| formula | space group | system | functional | remark | result |
|---|---|---|---|---|---|
| Ti4NiGaN2 | P-6m2 | - | GGA-PBEsol | - | electronic density of states near the Fermi level (within about 0.2 eV) 0.708 states/eV per atom |
| monoclinic Ta2Ru2SiGe | #6 | - | GGA-PBEsol | - | electronic density of states near the Fermi level (within about 0.2 eV) 0.720 states/eV per atom |
| SrPdCu4 | P-6m2 | - | r²SCAN | doubtful: the k-mesh, or the interpolation on it, may be too coarse | electronic density of states near the Fermi level (within about 0.2 eV) 0.282 states/eV per atom |
| orthorhombic CrFeIr2 | #47 | biaxially strained by +1% in the (001) plane | r²SCAN | - | electronic density of states near the Fermi level (within about 0.2 eV) 0.872 states/eV per atom; average band velocity magnitude at EF 3.595 10⁵ m/s; spin polarization near the Fermi level 1.11 %; maximum atom-resolved spin moment 3.272 Bohr magnetons |
| monoclinic FePtNi4 | #12 | sheared by +1.8% between the [001] and [010] axes | GGA-PBEsol | - | electronic density of states near the Fermi level (within about 0.2 eV) 0.843 states/eV per atom; spin polarization near the Fermi level -56.04 %; maximum atom-resolved spin moment 2.818 Bohr magnetons; elastic strain energy 1.676 meV atom⁻¹; shear stress 2.615 GPa |
| trigonal Ge2Te3 | #162 | +1% axial strain in the [0001] direction | TASK | - | electronic density of states near the Fermi level (within about 0.2 eV) 0.325 states/eV per atom |
| orthorhombic Au2Ag6Bi | #71 | at 6 GPa | GGA-PBEsol | doubtful: the k-mesh, or the interpolation on it, may be too coarse | electronic density of states near the Fermi level (within about 0.2 eV) 0.238 states/eV per atom |
| Y4AsSb2Se | P2/m | - | r2SCAN+SOC | - | electronic density of states near the Fermi level (within about 0.2 eV) 0.235 states/eV per atom |
| orthorhombic Sn2HgSeTe2 | #44 | - | TASK | - | electronic density of states near the Fermi level (within about 0.2 eV) 0.334 states/eV per atom |
| DyAgCu4 | F-43m | +2% biaxial strain in the (111) plane, other dimensions held | HSE | doubtful: the cells may be in different spin or electronic states, so their differences needn't come from the stated change | electronic density of states near the Fermi level (within about 0.2 eV) 0.401 states/eV per atom; spin polarization near the Fermi level -25.12 %; maximum atom-resolved spin moment 5.110 Bohr magnetons |
| hexagonal ordered TiP0.5Sb0.5 | #194 | -2% axial strain in the [11-20] direction | LAK | - | electronic density of states near the Fermi level (within about 0.2 eV) 0.354 states/eV per atom; elastic strain energy 3.736 meV atom⁻¹; σ (uniaxial, tension positive) -3.188 GPa |
| RbKNaAgF6 | F-43m | - | DFT-LDA | - | electronic density of states near the Fermi level (within about 0.2 eV) 0.872 states/eV per atom |
| Pb2NbO4 | I4/mmm | - | rev-vdW-DF2 | - | electronic density of states near the Fermi level (within about 0.2 eV) 0.455 states/eV per atom |
| TiNb2 | Cmcm | +2% biaxial strain in the (100) plane | mBEEF | - | electronic density of states near the Fermi level (within about 0.2 eV) 1.508 states/eV per atom |
| monoclinic Au3Ni4 | #12 | constrained to the Rh3Ni4 lattice | DFT-LDA | - | electronic density of states near the Fermi level (within about 0.2 eV) 1.558 states/eV per atom; spin polarization near the Fermi level -49.70 %; maximum atom-resolved spin moment 0.277 Bohr magnetons |
| tetragonal MgSc2Rh | #123 | - | DFT-LDA | doubtful | electronic density of states near the Fermi level (within about 0.2 eV) 0.858 states/eV per atom; average band velocity magnitude at EF 2.714 10⁵ m/s |
| tetragonal CdGa2 | #139 | constrained to the InGa2 lattice | r²SCAN | - | electronic density of states near the Fermi level (within about 0.2 eV) 0.396 states/eV per atom; average band velocity magnitude at EF 12.06 10⁵ m/s; elastic tensor component C11 31.43 GPa; elastic tensor component C12 37.55 GPa; elastic tensor component C13 43.39 GPa; elastic tensor component C33 43.58 GPa |
| orthorhombic Ti4Ge3O | #65 | - | GGA-PBEsol | - | electronic density of states near the Fermi level (within about 0.2 eV) 0.638 states/eV per atom |
| BaLaTi2S5 | P4/mmm | - | WC | - | electronic density of states near the Fermi level (within about 0.2 eV) 0.434 states/eV per atom |
| tetragonal Co7Ga | #139 | - | r²SCAN | - | electronic density of states near the Fermi level (within about 0.2 eV) 0.570 states/eV per atom; spin polarization near the Fermi level -53.63 %; maximum atom-resolved spin moment 1.929 Bohr magnetons |
| tetragonal Ti2Co | #139 | +2.4% axial strain in the [110] direction | HSE | - | electronic density of states near the Fermi level (within about 0.2 eV) 0.532 states/eV per atom; spin polarization near the Fermi level 17.78 %; maximum atom-resolved spin moment 1.684 Bohr magnetons; elastic strain energy 5.111 meV atom⁻¹; σ (uniaxial, tension positive) 4.537 GPa |
| FeCo4Pt | P6/mmm | +4.5% shear strain between [0001] and [11-20] | r2SCAN-L | - | electronic density of states near the Fermi level (within about 0.2 eV) 0.796 states/eV per atom; spin polarization near the Fermi level -67.44 %; maximum atom-resolved spin moment 2.789 Bohr magnetons |
| rhombohedral ordered Al0.5Ga0.5 | #166 | - | GGA-PBEsol | - | electronic density of states near the Fermi level (within about 0.2 eV) 0.398 states/eV per atom; average band velocity magnitude at EF 14.14 10⁵ m/s |
| tetragonal CaMgNiGa2 | #123 | - | DFT-LDA | - | electronic density of states near the Fermi level (within about 0.2 eV) 0.512 states/eV per atom |
| monoclinic Ca3Cd4In2 | #12 | constrained to the Ca3Ag4In2 lattice | GGA-PBEsol | - | electronic density of states near the Fermi level (within about 0.2 eV) 0.396 states/eV per atom |
| tetragonal Ba2AgAu4Sb3 | #115 | +0.75% axial strain in the [110] direction | optB88-vdW | - | electronic density of states near the Fermi level (within about 0.2 eV) 0.287 states/eV per atom |
| rhombohedral CuIn2PtO6 | #146 | constrained to the CuBi2PtO6 lattice | GGA-PBEsol | - | electronic density of states near the Fermi level (within about 0.2 eV) 0.465 states/eV per atom; spin polarization near the Fermi level -82.61 %; maximum atom-resolved spin moment 0.470 Bohr magnetons |
| cubic MgTaCu4 | #216 | biaxially strained by -0.75% in the (001) plane | SCAN+rVV10 | - | electronic density of states near the Fermi level (within about 0.2 eV) 0.596 states/eV per atom |
| orthorhombic Y2AuCu | #26 | constrained to the La2AuCu lattice | HSE | - | electronic density of states near the Fermi level (within about 0.2 eV) 0.672 states/eV per atom |
| TiAu8 | I4/mmm | - | HSE | - | electronic density of states near the Fermi level (within about 0.2 eV) 0.421 states/eV per atom |
| Sc4Ag2CuAl | R-3m | - | HSE | - | electronic density of states near the Fermi level (within about 0.2 eV) 0.596 states/eV per atom; Poisson's ratio (Voigt–Reuss–Hill average) 0.290; longitudinal acoustic velocity (polycrystalline average) 5.192 km/s; polycrystalline shear wave velocity 2.825 km/s; θD from the mean sound velocity 348.9 K |
| monoclinic IrSi | #14 | biaxially strained by +2.4% in the (001) plane | r2SCAN+SOC | - | electronic density of states near the Fermi level (within about 0.2 eV) 0.080 states/eV per atom |